Computed values

Q: What does PBE0-D3(BJ)//ωB97X-D3(BJ) give for gaseous RhOCl⁻ (quartet, anion of: chlorooxorhodium) (remark: the doublet is spin-contaminated, so the true gap may differ much)?
A: The E_el(doublet) − E_el(quartet) is 0.26 eV.

Task: estimate the ωB97M-V//ωB97X-D3(BJ) result for gaseous TaHCl2⁻ (quartet, anion of: dichlorohydridotantalum) (remark: a ground state's spin is unsure).
Answer: E_el(doublet) − E_el(quartet) 0.06 eV

Q: What does PBE0-D3(BJ)//ωB97X-D3(BJ) give for gaseous ReOCl⁺ (quartet, cation of: chlorooxorhenium) (remark: the doublet is spin-contaminated, so the true gap may differ much)?
A: The E_el(doublet) − E_el(quartet) is 0.44 eV.

Task: estimate the PBE0-D3(BJ)//ωB97X-D3(BJ) result for gaseous PtF4⁺ (quartet, cation of: platinum tetrafluoride) (remark: the doublet is spin-contaminated, so the true gap may differ much).
Answer: E_el(doublet) − E_el(quartet) 0.38 eV

Q: What does PBE0-D3(BJ)//ωB97X-D3(BJ) give for gaseous TiEtCl⁻ (quartet, rearranged, anion of: chloro(ethyl)titanium) (remark: the doublet is spin-contaminated, so the true gap may differ much; a ground state's spin is unsure)?
A: The E_el(doublet) − E_el(quartet) is 0.15 eV.

Q: What does r2SCAN-D4//ωB97X-D3(BJ) give for gaseous W(CO)2(NH3)⁺ (quartet, cation of: amminedicarbonyltungsten)?
A: The E_el(doublet) − E_el(quartet) is 0.19 eV.

Q: What does r2SCAN-D4//ωB97X-D3(BJ) give for gaseous IrMeF2⁺ (quartet, cation of: difluoro(methyl)iridium) (remark: the doublet is spin-contaminated, so the true gap may differ much)?
A: The E_el(doublet) − E_el(quartet) is 0.26 eV.

Task: estimate the r2SCAN-D4//ωB97X-D3(BJ) result for gaseous NbS (name: niobium monosulfide) (remark: the doublet is spin-contaminated, so the true gap may differ much).
Answer: E_el(doublet) − E_el(quartet) 0.45 eV

Task: estimate the ωB97M-V//ωB97X-D3(BJ) result for gaseous CoCp(PH3)⁺ (quartet, cation of: (cyclopentadienyl)(phosphine)cobalt) (remark: the doublet is spin-contaminated, so the true gap may differ much).
Answer: E_el(doublet) − E_el(quartet) 0.42 eV

Task: estimate the ωB97M-V//ωB97X-D3(BJ) result for gaseous CoCp(C2H4)⁺ (quartet, cation of: (cyclopentadienyl)(ethylene)cobalt) (remark: the doublet is spin-contaminated, so the true gap may differ much).
Answer: E_el(doublet) − E_el(quartet) 0.39 eV

Q: What does ωB97M-V//ωB97X-D3(BJ) give for gaseous Rh(NMe2)⁺ (quartet, cation of: (dimethylamido)rhodium) (remark: the doublet is spin-contaminated, so the true gap may differ much; a ground state's spin is unsure)?
A: The E_el(doublet) − E_el(quartet) is 0.09 eV.

Task: estimate the ωB97M-V//ωB97X-D3(BJ) result for gaseous RhCl3⁺ (quartet, cation of: rhodium trichloride) (remark: a ground state's spin is unsure).
Answer: E_el(doublet) − E_el(quartet) -0.04 eV

Q: What does ωB97M-V//ωB97X-D3(BJ) give for gaseous Co(O2CH)2 (name: bis(formato)cobalt)?
A: The E_el(doublet) − E_el(quartet) is 0.52 eV.

Q: What does PBE0-D3(BJ)//ωB97X-D3(BJ) give for gaseous IrFCl3 (name: trichlorofluoroiridium)?
A: The E_el(doublet) − E_el(quartet) is 0.58 eV.

Task: estimate the PBE0-D3(BJ)//ωB97X-D3(BJ) result for gaseous V(O)Me⁻ (quartet, anion of: methyloxovanadium) (remark: the doublet is spin-contaminated, so the true gap may differ much).
Answer: E_el(doublet) − E_el(quartet) 0.35 eV

Q: What does r2SCAN-D4//ωB97X-D3(BJ) give for gaseous PdS⁺ (quartet, cation of: palladium monosulfide) (remark: the doublet is spin-contaminated, so the true gap may differ much)?
A: The E_el(doublet) − E_el(quartet) is 0.23 eV.